When Fe6CoNi (space group P4/mmm) is calculated with MACE-MPA-0 (machine-learned potential), the energy relative to the composition-weighted average of Fe3Co and Fe3Ni in their Fm-3m forms is 3.519 meV/atom.